{"formula": "rhombohedral antimony(III) telluride", "sg": "R3̄m", "xc": "r2SCAN's bands fitted to HSE06's (with spin-orbit coupling)", "E_CBM − E_VBM of the bands used (HSE06+SOC) [eV]": 0.07}
{"formula": "Ti3N5", "sg": "P4/mmm", "xc": "GGA-PBEsol", "bulk modulus K [GPa]": 206}